Computed values

Crystal  Symmetry  System  Method  Remark  Dipole moment per step-edge period μ_step (positive for a work function decrease) [D]
Mo (molybdenum)  Im-3m  [1-10]-oriented step edge on the (110) face, vicinal model: unreconstructed (9 9 -2), single-height steps, terrace width = 14.1 Å  r2SCAN+rVV10 on rescaled PBEsol geometries  such dipoles came out smaller than the few measured ones  0.367
Al  Fm-3m  A step (close-packed, with a square microfacet) on the (111) surface, unreconstructed, one layer high, from the vicinal (223) surface with terraces 11.5 Å wide  LDA on rescaled PBEsol geometries  such dipoles came out smaller than the few measured ones  -0.063